Computed values

Ti6In2N (P-3m1), (10-10) surface, 20.4 Å film by PBEsol → work function φ 4.21 eV
tetragonal VAuAg2S4 (100) (I-42m), 5.5 Å thick layer by HSEsol+SOC → calculated VBM–CBM gap 1.66 eV
orthorhombic In2RuMg (010) (Cmcm), 10.5 Å thick layer by HSE12s → N(E) within ~0.2 eV of E_F 0.320 states/eV per atom
SnAuSc, film with its surfaces parallel to the (10-10) planes, around 8 Å in thickness, indices relative to the ordered structure's axes by PBEsol → work function φ 4.59 eV
cubic WSTe (001) (F-43m), 5.1 Å thick layer by PBEsol → surface formation energy 0.63 J m-2
tetragonal Pd5ZrAs (P4/mmm), Ta on the Zr site, 1 in every 4 substituted by PBEsol → N(E) within ~0.4 eV of E_F 0.436 states/eV per atom
CuV2O6 (P-1), (110) surface, 9.6 Å film by PBEsol → highest spin moment of any atom 0.593 Bohr magnetons
tetragonal LaMg2Si2 (P4/mmm), Zn on the Si site, 1 in every 16 substituted by BEEF-vdW → N(E) within ~0.4 eV of E_F 0.363 states/eV per atom
hexagonal Ga4Mg6Ba (P-6m2), neutral Mg-on-Ga antisite defect (9-fold site), 33 atoms per supercell, pure elements as reference by SCAN+rVV10 (remark: doubtful: it includes the strain energy of another functional's geometry) → energy of formation 1.52 eV
In2VO5 (Cmcm), (010) surface, 10.7 Å film by r2SCAN → work function φ 4.47 eV
tetragonal SrHN (110) (I4mm), 13.2 Å thick layer by HLE17 → calculated VBM–CBM gap 1.85 eV
tetragonal AgCsCl3 (I4/mmm), neutral Ag-on-Cl antisite defect (5-fold site), 40 atoms per supercell, pure elements as reference by AM05 (remark: doubtful: it includes the strain energy of another functional's geometry) → energy of formation 1.47 eV
CdZn4S5 (Imm2) by r2SCAN → directionally averaged hole effective mass (harmonic mean) 0.470 mₑ
tetragonal GaLa5Se4 (I4/m) by MACE-MPA-0 (machine-learned potential) → Hill shear modulus 32.37 GPa, modulus of elasticity (Hill average) 82.99 GPa, C11 133.5 GPa, C12 36.28 GPa, C13 20.06 GPa, C33 150.5 GPa
NaFeF3 (Pnma), (001) surface, 8.1 Å film by HISS (remark: doubtful: it includes the strain energy of another functional's geometry) → surface formation energy 0.50 J m-2
tetragonal Ru2YGe2 (100) (I4/mmm), 8.4 Å thick layer by HSE06 → N(E) within ~0.2 eV of E_F 0.539 states/eV per atom
PdCa3, film with its surfaces parallel to the (010) planes, roughly 10 Å in thickness, outermost Ca sites occupied by La by HSE06 → work function φ 2.70 eV
tetragonal NbTaC2 (101) (I41/amd), 8.0 Å thick layer by r2SCAN → work function φ 3.55 eV
rhombohedral BiSr2SbO6 (R3) by r2SCAN (remark: doubtful) → directionally averaged hole effective mass (harmonic mean) 4.144 mₑ
rhombohedral AlZnCuBa (R3m), Si on the Al site, 1 in every 8 substituted by N12 → N(E) within ~0.4 eV of E_F 0.531 states/eV per atom
orthorhombic Ca3GeS4 (Pmm2), P on the S site (next to 2 Ca and 4 Ge), 1 in every 16 substituted by AM05 → calculated widest band gap in the vicinity of the Fermi level 1.424 eV, calculated energy separation between the highest filled and lowest empty states 0.000 eV
tetragonal Ga3Nb5 (101) (I4/mcm), 11.3 Å thick layer by BEEF-vdW → work function φ 4.17 eV
triclinic Cd4At7Cl (P1) by optPBE-vdW → average electron effective mass 0.20 mₑ
tetragonal AgLa2Sr (P4mm), Y on the Sr site, 1 in every 8 substituted by r2SCAN+SOC → N(E) within ~0.4 eV of E_F 1.162 states/eV per atom